Computed values

Crystal  System  Theory  Remark  Shortest N-Al bond length between adsorbate and surface [Å]  Largest Δd(Si-N) on adsorption [Å]  Largest Δd(C-N) on adsorption [Å]  Largest Δd(Si-H) on adsorption [Å]
SiH2(NMe2)2 adsorbed on amorphous Al2O3 with 7.2 OH per nm²  molecular adsorption, coverage 0.90 nm⁻²  r²SCAN+rVV10  one small patch, and a learned potential made the glass; the surface is metastable, as it has a lower form  2.08  0.099  0.045  -0.021